Computed values

[r2SCAN+rVV10] (101) surface of α-cristobalite SiO₂ with 4.9 Q³ silanols/nm², band of the O-C stretch of CH3 bonded to O (the higher in wavenumber of 2 such; one mode per cell) at the reacting site after the step O-Hf(OMe)3* → O-HfH(OMe)2* + H2C=O (earlier: Hf(OMe)4 monomer binds at O-H and loses OMe as MeOH), in-plane cell area of 1.6 nm² (remark: the product may have lower forms): mean internuclear distance r of the bonds taking part in the stretch = 1.417 Å, bond-projected interatomic force constant in Cartesian coordinates = 20.8 eV/Å²